DFT results

splitting of CCHC(O)CCHC* into co-products CCHC(C)O* and CHC* on the (110) face of molybdenum
functional: r2SCAN+rVV10//rev-vdW-DF2
remark: not checked against measurements
surface reaction energy ΔE, each adsorbate in its own cell: -0.68 eV

methyl-functionalized amorphous SiO2 (model of SiOCH) with 2.8 Si-CH3/nm² and 1.4 OH/nm², reaction FC6H4NH2 → C6H5FN* + H* (by N-H scission, opening one of the surface's Si-O bonds), 1.45 nm² cell
functional: optB88-vdW//r2SCAN+rVV10
remark: not checked against measurements; one patch of a glass that a learned potential made; the slab may have a lower form
reaction energy from the separated reactants to the adsorbed products: -0.54 eV

a-Al2O3 with an OH site density of 7.2 sites/nm², reaction MoF6 → MoF5* + F* at a full inhibitor layer of ethanol (bound by EtOH + OH* → C2H5O* + H2O; 5.4 per nm²), less one molecule per cell,, 1.11 nm² cell
functional: HSE06-D3(BJ)//r2SCAN+rVV10
remark: not checked against measurements; one patch of a glass that a learned potential made; other bonds change too; the slab has a lower form
reaction energy from the separated reactants to the adsorbed products: -0.91 eV

otherwise H-terminated Si(001)-(2×1) with rebonded SB steps, reaction GeH2(g) → GeH2* (addition to dangling bonds; the Ge atom bridges the two sites) at two neighbouring rebonded atoms at a step's foot (bare Si and bare Si), 4.73 nm² cell
functional: r2SCAN+rVV10
remark: not checked against measurements
reaction energy from separated reactants to product: -3.50 eV

elementary step AlF2I* + * → AlF2* + I* on Al3Ta(110) with Al termination
functional: RPBE//rev-vdW-DF2
remark: this method puts whole depositions too far uphill
surface reaction energy ΔE, each adsorbate in its own cell: 0.41 eV

Nb(110) with 3.3 F per nm² on its terrace, etch step *NbF2 + *F → NbF3(g) (the Nb is an adatom, and takes F from the terrace), 1.23 nm² cell
functional: r2SCAN+rVV10
remark: not checked against measurements; the open-shell product is less sure
overall reaction energy to the desorbed products: 4.56 eV
E_des(product): 3.92 eV

splitting of CCCH2CH(O)CC* into co-products CCCH2CHO* and C2* on the (110) face of tungsten
functional: rev-vdW-DF2
remark: not checked against measurements
surface reaction energy ΔE, each adsorbate in its own cell: -0.25 eV

reaction H2* → 2 H* on Si-terminated tetragonal MoSi2(112) precovered with 3.2 CH per nm², 1.24 nm² cell
functional: RPBE//rev-vdW-DF2
remark: not checked against measurements
surface reaction energy ΔE, each adsorbate in its own cell: -1.25 eV

reaction CoCp(CO)* → Co(CO)* + (Cp)* on Co/Si-terminated CoSi(100)
functional: rev-vdW-DF2
remark: this method puts whole depositions too far uphill
surface reaction energy ΔE, each adsorbate in its own cell: 0.90 eV

CH2CHCHCO + O → CHCHCHCO + OH reaction with all species adsorbed on Ru(0001)
functional: rev-vdW-DF2
remark: not checked against measurements
surface reaction energy ΔE, each adsorbate in its own cell: 0.35 eV

the reaction CH3C(CH2)CH3* → CH3C(CH)CH3* + H* on Cu(111)
functional: r2SCAN+rVV10//rev-vdW-DF2
remark: not checked against measurements
surface reaction energy ΔE, each adsorbate in its own cell: 0.47 eV

elementary step CH3CH2CH2* + * → CH3CH2CH* + H* on Ir(111)
functional: optB88-vdW//rev-vdW-DF2
remark: not checked against measurements
surface reaction energy ΔE, each adsorbate in its own cell: -0.14 eV

decomposition of chemisorbed or physisorbed SiH2 to surface-bound SiH and H on Ni/Si-terminated NiSi(111)
functional: rev-vdW-DF2
remark: not checked against measurements
surface reaction energy ΔE, each adsorbate in its own cell: -0.92 eV

CH2OH* → CH2* + OH* on Ni-terminated δ-Ni2Si(100) (b < a < c)
functional: r2SCAN+rVV10//rev-vdW-DF2
remark: not checked against measurements
surface reaction energy ΔE, each adsorbate in its own cell: -0.82 eV

a-HfO2 with an OH site density of 6.7 sites/nm², reaction [C4H9S]* + HfI4 → I* + [C4H9S]HfI3 at a full inhibitor layer of butanethiol (bound by BuSH + OH* → C4H9S* + H2O; 3.3 per nm²), less one molecule per cell,, 1.19 nm² cell
functional: r2SCAN+rVV10
remark: not checked against measurements; in the adsorbed product the ligand only bridges to the surface; one patch of a glass that a learned potential made
reaction energy from the separated reactants to the adsorbed products: -1.50 eV

the reaction Ir(Cp)* + H* → Ir* + CpH* on Si-terminated IrSi(011) (axes b < a < c)
functional: r2SCAN+rVV10//rev-vdW-DF2
remark: this method puts whole depositions too far uphill
surface reaction energy ΔE, each adsorbate in its own cell: 1.26 eV